Relaxed structures from a DFT study of the gas-phase ligand exchange Cu(P(CH3)3)(acac) + SiH3N(CH3)2 → Cu(N(CH3)2)(P(CH3)3) + SiH3OC(CH3)(CHC(CH3)(O)); acac: acetylacetonate

They can include metastable forms and fragments. Learned potentials proposed many of the starting structures.

A free molecule (5 C, 1 Cu, 15 H, 1 N and 1 P atoms, singlet), relaxed in ωB97X-D3(BJ):
23
pbc="F F F"
Cu -0.532 -0.315 -0.115
C -2.265 -2.631 0.009
H -2.518 -3.296 -0.849
H -3.093 -2.75 0.745
H -1.355 -3.042 0.478
N -2.07 -1.262 -0.392
C -3.255 -0.724 -1.007
H -3.103 0.324 -1.317
H -4.138 -0.738 -0.327
H -3.56 -1.291 -1.918
C 1.091 2.418 1.017
H 2.062 2.913 1.168
H 0.593 2.287 1.989
H 0.451 3.057 0.391
P 1.289 0.793 0.219
C 2.281 1.187 -1.257
H 1.678 1.789 -1.952
H 3.194 1.743 -0.992
H 2.558 0.254 -1.768
C 2.493 -0.041 1.301
H 2.03 -0.234 2.28
H 2.772 -1.009 0.859
H 3.397 0.57 1.439

The reactants' complex (10 C, 1 Cu, 25 H, 1 N, 2 O, 1 P and 1 Si atoms, singlet), relaxed in ωB97X-D3(BJ):
41
pbc="F F F"
Cu 0.125 0.219 -0.108
C 0.862 -4.001 0.591
H 0.435 -4.4 -0.342
H 1.956 -3.984 0.465
H 0.603 -4.669 1.424
C 0.369 -2.577 0.793
O 0.622 -1.779 -0.153
C -0.32 -2.279 1.991
H -0.45 -3.1 2.696
C -0.842 -1.023 2.379
C -1.55 -0.932 3.721
H -1.049 -0.168 4.337
H -2.583 -0.588 3.557
H -1.567 -1.885 4.266
O -0.792 0.054 1.722
C 1.294 3.414 0.169
H 0.441 3.823 -0.392
H 2.16 4.084 0.052
H 1.009 3.365 1.23
P 1.653 1.726 -0.422
C 3.196 1.329 0.466
H 3.972 2.095 0.314
H 2.974 1.239 1.539
H 3.566 0.354 0.117
C 2.263 2.033 -2.115
H 2.63 1.088 -2.54
H 1.435 2.394 -2.744
H 3.075 2.777 -2.129
C -1.161 -0.601 -2.633
H -1.992 -0.795 -3.338
H -0.654 -1.552 -2.405
H -0.432 0.062 -3.122
N -1.631 0.009 -1.388
C -2.6 -0.838 -0.687
H -3.495 -1.032 -1.308
H -2.908 -0.349 0.248
H -2.132 -1.797 -0.421
Si -2.028 1.704 -1.435
H -2.141 2.229 -0.056
H -0.979 2.416 -2.207
H -3.331 1.935 -2.134
